Relaxed structures from a DFT study of AlH2(Me-amd) adsorbed on Co(0001)

They can include metastable forms and reference structures, such as a clean host or a free molecule. Learned potentials proposed many of the starting structures, and made any amorphous part.

A slab (AlC4Co64H11N2, net moment 102.4 μB), relaxed in rev-vdW-DF2 with the first 32 atoms held:
82
Lattice="9.913 0 0 -4.9565 8.5849 0 0 0 25" pbc="T T F"
Co 0 1.431 6
Co 2.478 1.431 6
Co 4.957 1.431 6
Co 7.435 1.431 6
Co -1.239 3.577 6
Co 1.239 3.577 6
Co 3.717 3.577 6
Co 6.196 3.577 6
Co -2.478 5.723 6
Co 0 5.723 6
Co 2.478 5.723 6
Co 4.957 5.723 6
Co -3.717 7.87 6
Co -1.239 7.87 6
Co 1.239 7.87 6
Co 3.717 7.87 6
Co 1.239 0.715 8.001
Co 3.717 0.715 8.001
Co 6.196 0.715 8.001
Co 8.674 0.715 8.001
Co 0 2.862 8.001
Co 2.478 2.862 8.001
Co 4.957 2.862 8.001
Co 7.435 2.862 8.001
Co -1.239 5.008 8.001
Co 1.239 5.008 8.001
Co 3.717 5.008 8.001
Co 6.196 5.008 8.001
Co -2.478 7.154 8.001
Co 0 7.154 8.001
Co 2.478 7.154 8.001
Co 4.957 7.154 8.001
Co -0.004 1.43 10.02
Co 7.439 1.431 10.028
Co -1.231 3.584 10.028
Co 1.245 3.58 10.005
Co 3.724 3.56 10.033
Co 6.2 3.579 10.011
Co -2.459 5.739 10.022
Co 0.007 5.737 10.025
Co 4.962 5.722 10.006
Co -3.711 7.865 10.018
Co 2.493 1.423 10.052
Co 4.954 1.427 10.059
Co 2.482 5.721 10.1
Co -1.225 7.896 10.064
Co 1.261 7.852 10.057
Co 3.705 7.855 10.051
Co 1.193 0.682 11.943
Co 6.253 5.029 11.925
Co 4.97 7.152 11.943
Co 6.204 0.705 11.964
Co 8.662 0.708 11.974
Co -0.038 2.824 11.958
Co 2.42 2.833 11.967
Co 5.038 2.868 12.03
Co 7.441 2.856 11.958
Co 1.121 4.93 11.998
Co -1.257 5.019 11.969
Co 3.837 4.952 11.969
Co -2.466 7.185 11.973
Co -0.019 7.184 11.973
Co 3.709 0.804 12.148
Co 2.502 7.165 12.133
N 3.225 2.197 13.607
H 0.813 4.697 13.596
Al 2.414 5.41 13.815
C 4.35 3.04 13.924
H 2.561 7.132 13.855
N 4.018 4.452 14.118
H 1.563 1.172 14.415
H 6.049 5.088 14.374
H 5.423 1.383 14.764
C 2.467 1.692 14.768
C 5.051 5.226 14.837
H 4.813 6.298 14.78
H 6.288 2.919 14.938
C 5.294 2.455 14.968
H 3.063 0.985 15.368
H 2.152 2.532 15.416
H 5.109 4.928 15.897
H 4.886 2.575 15.991

A slab (AlC4Co64H11N2, net moment 103 μB), relaxed in rev-vdW-DF2 with the first 32 atoms held:
82
Lattice="9.913 0 0 -4.9565 8.5849 0 0 0 25" pbc="T T F"
Co 0 1.431 6
Co 2.478 1.431 6
Co 4.957 1.431 6
Co 7.435 1.431 6
Co -1.239 3.577 6
Co 1.239 3.577 6
Co 3.717 3.577 6
Co 6.196 3.577 6
Co -2.478 5.723 6
Co 0 5.723 6
Co 2.478 5.723 6
Co 4.957 5.723 6
Co -3.717 7.87 6
Co -1.239 7.87 6
Co 1.239 7.87 6
Co 3.717 7.87 6
Co 1.239 0.715 8.001
Co 3.717 0.715 8.001
Co 6.196 0.715 8.001
Co 8.674 0.715 8.001
Co 0 2.862 8.001
Co 2.478 2.862 8.001
Co 4.957 2.862 8.001
Co 7.435 2.862 8.001
Co -1.239 5.008 8.001
Co 1.239 5.008 8.001
Co 3.717 5.008 8.001
Co 6.196 5.008 8.001
Co -2.478 7.154 8.001
Co 0 7.154 8.001
Co 2.478 7.154 8.001
Co 4.957 7.154 8.001
Co 0.002 1.427 10.033
Co 2.484 1.429 10.037
Co 4.967 1.433 10.033
Co 7.436 1.416 10.011
Co -1.227 3.601 10.029
Co 1.249 3.571 10.036
Co 3.725 3.572 10.026
Co 2.48 5.729 10.024
Co 4.981 5.714 10.046
Co -3.71 7.866 10.032
Co -1.236 7.869 10.031
Co 1.24 7.868 10.038
Co 3.724 7.865 10.031
Co 6.189 3.584 10.066
Co -2.47 5.692 10.091
Co -0.019 5.711 10.059
Co 7.482 2.821 11.926
Co 3.695 5.02 11.94
Co 1.237 0.723 11.977
Co 3.717 0.707 11.974
Co 6.213 0.729 11.984
Co 8.673 0.72 11.983
Co 0.004 2.85 11.964
Co 4.898 2.839 12.027
Co 2.471 2.86 11.984
Co 1.255 5.009 11.956
Co -2.48 7.188 11.958
Co 0.01 7.173 11.957
Co 2.479 7.167 11.972
Co 4.948 7.177 11.957
Co -1.235 4.996 12.141
Co 6.186 5.046 12.102
H 4.433 2.867 13.531
Al 6.245 3.109 13.958
N -1.333 5.234 14.122
N 6.263 5.121 14.212
H 0.689 4.724 14.297
H 4.169 5.15 14.402
C -0.056 5.33 14.839
C -2.442 5.477 14.786
H 4.941 6.685 14.841
C 5.045 5.588 14.904
H 0.317 6.37 14.867
H 6.475 2.549 15.441
H -0.123 4.931 15.863
H 5.02 5.275 15.962
C -2.447 6.109 16.149
H -3.154 6.951 16.163
H -1.462 6.492 16.426
H -2.778 5.391 16.917

A slab (AlC4Co64H11N2, net moment 102.6 μB), relaxed in rev-vdW-DF2 with the first 32 atoms held:
82
Lattice="9.913 0 0 -4.9565 8.5849 0 0 0 25" pbc="T T F"
Co 0 1.431 6
Co 2.478 1.431 6
Co 4.957 1.431 6
Co 7.435 1.431 6
Co -1.239 3.577 6
Co 1.239 3.577 6
Co 3.717 3.577 6
Co 6.196 3.577 6
Co -2.478 5.723 6
Co 0 5.723 6
Co 2.478 5.723 6
Co 4.957 5.723 6
Co -3.717 7.87 6
Co -1.239 7.87 6
Co 1.239 7.87 6
Co 3.717 7.87 6
Co 1.239 0.715 8.001
Co 3.717 0.715 8.001
Co 6.196 0.715 8.001
Co 8.674 0.715 8.001
Co 0 2.862 8.001
Co 2.478 2.862 8.001
Co 4.957 2.862 8.001
Co 7.435 2.862 8.001
Co -1.239 5.008 8.001
Co 1.239 5.008 8.001
Co 3.717 5.008 8.001
Co 6.196 5.008 8.001
Co -2.478 7.154 8.001
Co 0 7.154 8.001
Co 2.478 7.154 8.001
Co 4.957 7.154 8.001
Co 0.008 1.432 10.025
Co 2.484 1.433 10.034
Co 3.727 3.549 10.026
Co -1.235 3.571 10.034
Co 6.193 3.574 10.027
Co -2.47 5.721 10.032
Co 2.467 5.685 10.011
Co 4.959 5.74 10.045
Co -3.72 7.864 10.048
Co -1.25 7.874 9.997
Co 1.239 7.864 10.046
Co 3.752 7.898 10.01
Co 4.983 1.404 10.064
Co 7.425 1.411 10.056
Co 1.244 3.593 10.068
Co 0.021 5.712 10.058
Co 3.751 4.921 11.929
Co 2.588 7.089 11.855
Co 1.238 0.731 11.964
Co 3.702 0.727 11.968
Co 4.979 2.829 11.975
Co -0.003 2.869 11.972
Co 2.478 2.852 11.99
Co 7.428 2.878 11.96
Co -1.261 4.985 11.975
Co 6.195 5.007 11.968
Co -2.525 7.152 11.966
Co -0.13 7.167 11.952
Co 6.246 0.668 12.117
Co 8.664 0.789 12.064
Co 1.25 5.006 12.146
Co 4.943 7.17 12.088
H -0.52 7.292 13.516
N 3.621 7.325 13.603
Al 1.242 7.01 13.778
C 8.275 0.128 13.93
H 1.357 5.269 13.886
N 6.834 0.19 14.173
H 3.967 5.407 14.441
H 0.303 0.612 14.724
H 6.615 2.224 14.755
C 3.984 6.462 14.755
C 9.159 0.786 14.973
H -0.913 1.872 15
H 5.214 1.176 15.059
C 6.312 1.214 15.081
H 4.995 6.7 15.12
H 3.272 6.587 15.597
H 8.96 0.381 15.984
H 6.658 1.056 16.117

A slab (AlC4Co64H11N2, net moment 102.9 μB), relaxed in rev-vdW-DF2 with the first 32 atoms held:
82
Lattice="9.913 0 0 -4.9565 8.5849 0 0 0 25" pbc="T T F"
Co 0 1.431 6
Co 2.478 1.431 6
Co 4.957 1.431 6
Co 7.435 1.431 6
Co -1.239 3.577 6
Co 1.239 3.577 6
Co 3.717 3.577 6
Co 6.196 3.577 6
Co -2.478 5.723 6
Co 0 5.723 6
Co 2.478 5.723 6
Co 4.957 5.723 6
Co -3.717 7.87 6
Co -1.239 7.87 6
Co 1.239 7.87 6
Co 3.717 7.87 6
Co 1.239 0.715 8.001
Co 3.717 0.715 8.001
Co 6.196 0.715 8.001
Co 8.674 0.715 8.001
Co 0 2.862 8.001
Co 2.478 2.862 8.001
Co 4.957 2.862 8.001
Co 7.435 2.862 8.001
Co -1.239 5.008 8.001
Co 1.239 5.008 8.001
Co 3.717 5.008 8.001
Co 6.196 5.008 8.001
Co -2.478 7.154 8.001
Co 0 7.154 8.001
Co 2.478 7.154 8.001
Co 4.957 7.154 8.001
Co 0.007 1.432 10.035
Co 2.48 1.416 10.002
Co 7.44 1.431 10.028
Co -1.236 3.577 10.035
Co -2.467 5.717 10.037
Co 2.458 5.716 10.024
Co 4.982 5.734 9.99
Co -3.712 7.869 10.04
Co -1.229 7.864 10.036
Co 1.24 7.872 10.035
Co 3.719 7.865 10.031
Co 4.96 1.457 10.073
Co 3.733 3.545 10.053
Co 1.251 3.593 10.053
Co 6.168 3.563 10.07
Co 0.012 5.714 10.05
Co 3.779 5.056 11.868
Co 1.229 0.688 11.977
Co 3.726 0.696 11.962
Co 6.203 0.708 11.962
Co 8.679 0.708 11.966
Co 2.445 2.753 11.97
Co -0.025 2.854 11.972
Co 7.437 2.865 11.959
Co -1.249 5.005 11.981
Co 6.198 5.02 11.97
Co -2.473 7.148 11.982
Co 0 7.164 11.979
Co 2.494 7.155 11.975
Co 4.958 7.153 11.972
Co 1.213 5.049 12.086
Co 4.942 2.911 12.322
H 2.233 2.372 13.5
H 1.09 5.061 13.723
Al 2.637 4.159 13.751
H 5.966 0.892 14.195
N 5.198 2.837 14.397
H 7.205 2.101 14.62
C 6.155 1.8 14.798
N 3.715 4.437 15.224
C 4.85 3.699 15.343
H 2.494 6.018 15.845
H 6.036 1.5 15.853
H 4.226 6.355 16.012
C 3.459 5.568 16.116
H 6.698 3.494 16.456
C 5.696 3.915 16.574
H 5.804 4.992 16.76
H 3.404 5.262 17.173
H 5.23 3.475 17.471

A slab (AlC4Co64H11N2, net moment 102.9 μB), relaxed in rev-vdW-DF2 with the first 32 atoms held:
82
Lattice="9.913 0 0 -4.9565 8.5849 0 0 0 25" pbc="T T F"
Co 0 1.431 6
Co 2.478 1.431 6
Co 4.957 1.431 6
Co 7.435 1.431 6
Co -1.239 3.577 6
Co 1.239 3.577 6
Co 3.717 3.577 6
Co 6.196 3.577 6
Co -2.478 5.723 6
Co 0 5.723 6
Co 2.478 5.723 6
Co 4.957 5.723 6
Co -3.717 7.87 6
Co -1.239 7.87 6
Co 1.239 7.87 6
Co 3.717 7.87 6
Co 1.239 0.715 8.001
Co 3.717 0.715 8.001
Co 6.196 0.715 8.001
Co 8.674 0.715 8.001
Co 0 2.862 8.001
Co 2.478 2.862 8.001
Co 4.957 2.862 8.001
Co 7.435 2.862 8.001
Co -1.239 5.008 8.001
Co 1.239 5.008 8.001
Co 3.717 5.008 8.001
Co 6.196 5.008 8.001
Co -2.478 7.154 8.001
Co 0 7.154 8.001
Co 2.478 7.154 8.001
Co 4.957 7.154 8.001
Co -0.017 1.439 9.993
Co 2.52 1.421 10.033
Co 7.432 1.426 10.036
Co -1.235 3.578 10.04
Co 1.244 3.57 10.034
Co 3.721 3.585 10.032
Co 6.196 3.569 10.029
Co -2.474 5.711 10.006
Co 0 5.723 10.034
Co 2.482 5.724 10.04
Co 4.96 5.732 10.046
Co -3.717 7.846 10.046
Co 1.246 7.866 10.04
Co 3.734 7.864 10.043
Co 4.933 1.412 10.083
Co -1.24 7.9 10.062
Co 1.223 0.792 11.874
Co 6.209 0.712 11.971
Co 8.688 0.731 11.969
Co 0.007 2.86 11.975
Co 2.482 2.869 11.972
Co 4.951 2.871 11.961
Co 7.439 2.86 11.969
Co -1.222 4.982 11.979
Co 1.246 5 11.978
Co 3.714 5.002 11.978
Co 6.196 4.987 11.957
Co -2.396 7.069 11.973
Co 0.028 7.144 11.969
Co 2.476 7.152 11.978
Co 4.905 7.145 12.091
Co 3.679 0.726 12.306
H -2.179 6.69 13.5
H 4.83 7.043 13.719
Al -3.525 7.937 13.746
H 5.937 0.552 14.162
N 3.874 0.884 14.39
H 5.534 2.229 14.618
C 5.257 1.171 14.782
N 1.752 0.398 15.232
C 2.967 0.996 15.351
H 5.469 0.895 15.829
H 9.692 0.128 15.87
C 0.66 0.724 16.148
H 0.368 1.786 16.081
H 4.093 2.457 16.49
C 3.229 1.796 16.605
H 2.355 2.421 16.831
H 0.909 0.489 17.196
H 3.396 1.143 17.476
